{"formula": "Tl2SnGeI6", "sg": "R3", "xc": "HSE06 with spin-orbit coupling", "HSE06 spin splitting at the conduction band minimum [meV]": 20, "Rashba spin-orbit coupling parameter at the bottom of the conduction band in HSE06 [eV Å]": 0.69, "HSE06 single-axis weight of the spin polarisation at the bottom of the conduction band [%]": 50, "overall single-axis fraction of the CBM spin texture (HSE06) [%]": 50, "valence-band-edge valley splitting calculated with HSE06 [meV]": 0.000, "difference between the minimum direct gap and the fundamental gap (HSE06+SOC) [eV]": 0.00}
{"formula": "germanium dichloride (GeCl2)", "sg": "P41212, tetragonal", "xc": "optB86b-vdW", "E_form [eV/atom]": -0.9}
{"formula": "Mg2ZnBN3", "sg": "P-6m2, hexagonal", "xc": "r2SCAN+rVV10 with independent particles and HSE06's gap, where absorption reaches 1 per μm", "photon energy at α = 1 × 10⁴ cm⁻¹ [eV]": 2.14}
{"formula": "Na2PdH6", "sg": "Fm-3m", "xc": "HSE06", "computed min. direct gap [eV]": 4.69}
{"formula": "K2NbO3(OH)", "sg": "Cc, monoclinic", "xc": "HSE06", "computed min. direct gap [eV]": 4.12}
{"formula": "CaPdN", "sg": "P4/mmm", "xc": "r2SCAN+rVV10", "density [g/cc]": 5.16, "signed distance to the hull of all other phases (positive above) [meV/atom]": 349, "crystal binding energy relative to isolated atoms [eV/atom]": 4.18, "Fermi-level density of states [per eV per atom]": 0.55}
{"formula": "PbLa2S4", "sg": "P-4, tetragonal", "xc": "r2SCAN+rVV10", "E_form [eV/atom]": -2.0}
{"formula": "In3Cr5O12", "sg": "I213", "xc": "r2SCAN+U", "DOS effective mass of electrons mde [m0]": 0.77, "closest approach in energy of the next band to the lowest conduction band in the vicinity of the CBM [eV]": 0.10, "electron effective mass in the lightest direction [m0]": 1.97, "heaviest principal electron mass [m0]": 1.97, "energy of the next band above the CBM at the same k-point, relative to the CBM [eV]": 0.23, "hole DOS mass [m0]": 12.78}